First-principles data

Compound & Functional & Remark & Result \\
\hline
Fdd2 Sr3As4(010) on P63/mmc LiNbO2(0001) & r2SCAN+rVV10 & - & work of interfacial separation 0.95 J/m^2; minimum atom–atom distance between film and substrate 2.38 Å; interface dipole 1.26 eV \\
4H SiC(10-10) on Fd-3m ZnGa2O4(111) & r2SCAN+rVV10 & - & work of interfacial separation 3.61 J/m^2; minimum atom–atom distance between film and substrate 1.62 Å; interface dipole 2.55 eV \\
Ia-3 La2O3(110) on R3m BaTiO3(11-20) & r2SCAN+rVV10 & - & work of interfacial separation 1.07 J/m^2; minimum atom–atom distance between film and substrate 2.34 Å; interface dipole -1.63 eV \\
Pm-3m TbHg(100) on Fd-3m Ge(100) & r2SCAN+rVV10 & this method failed a lab check: work of separation & work of interfacial separation 2.81 J/m^2 \\
tetragonal TaP (101) on an orthorhombic Ag$_{3}$Sn (100) substrate & r2SCAN+rVV10 & - & work of interfacial separation 2.04 J/m^2; minimum atom–atom distance between film and substrate 2.43 Å; work function of TaP minus that of Ag$_{3}$Sn 0.17 eV \\
cubic BaNbO$_{3}$ (111) on a hexagonal GaN (11$\bar{2}$0) substrate & r2SCAN+rVV10 & this method failed a lab check: work of separation & work of interfacial separation 2.71 J/m^2 \\
Pm-3m PrMg(110) on Ama2 Sr2GeSe4(100) & r2SCAN+rVV10 & this method failed a lab check: work of separation & work of interfacial separation 1.74 J/m^2 \\
zircon-type TbVO$_{4}$ (100) on a trigonal HfS$_{2}$ (0001) substrate & r2SCAN+rVV10 & - & work of interfacial separation 0.34 J/m^2; minimum atom–atom distance between film and substrate 2.91 Å; interface dipole 0.30 eV \\
bcc Ra (111) on a cubic AcH$_{2}$ (111) substrate & r2SCAN+rVV10 & - & work of interfacial separation 0.63 J/m^2; minimum atom–atom distance between film and substrate 2.67 Å; work function of Ra minus that of AcH$_{2}$ -0.05 eV \\
orthorhombic GeSe (100) on a hexagonal Si$_{3}$N$_{4}$ (10$\bar{1}$0) substrate & r2SCAN+rVV10 & - & work of interfacial separation 1.41 J/m^2; minimum atom–atom distance between film and substrate 1.94 Å; interface dipole -1.23 eV \\
Fm-3m YP(100) on P63/mmc BaAgP(10-10) & r2SCAN+rVV10 & this method failed a lab check: work of separation & work of interfacial separation 0.78 J/m^2 \\
perovskite CaSnO$_{3}$ (100) on a tetragonal CdZnTe$_{2}$ (100) [zincblende (110)] substrate & r2SCAN+rVV10 & - & work of interfacial separation 0.54 J/m^2; minimum atom–atom distance between film and substrate 1.87 Å; interface dipole 0.43 eV \\